Calculated properties

Q: What does Eliashberg theory (on r2SCAN's linear response, with PBEsol's spin-orbit correction) give for Y$_4$TaN$_5$ in I4, #79?
A: The intrinsic coherence length ξ$_0$ (r²SCAN, SOC-corrected where applicable) is 248 nm, the r2SCAN λ⟨ω²⟩ with spin-orbit correction where applied is 828 meV² and the ω$_{log}$ (r2SCAN, with any SOC correction) is 29.9 meV.

Q: What does r2SCAN+rVV10 give for the (12$\bar{1}$) facet of TlSeS in C2, #5 (remark: perhaps lowered by a distortion)?
A: The surface formation energy is 0.37 J m⁻².

Q: What does DFT-PBEsol give for the (131) facet of BaAg$_3$Al$_5$ in Cmcm, #63?
A: The surface formation energy is 0.99 J m⁻².

Q: What does r2SCAN+rVV10 give for rhombohedral As$_2$Te$_3$?
A: The ρ is 6.22 g cm⁻³, the energy above the convex hull of competing phases is 15 meV atom⁻¹ and the E$_{coh}$ is 2.70 eV atom⁻¹.
When As2Te3 (C2/m) is measured, the cohesive energy is 2.64 eV per atom (heats of formation). When As2Te3 (monoclinic, C2/m) is measured, the density is 6.25 g/cm³.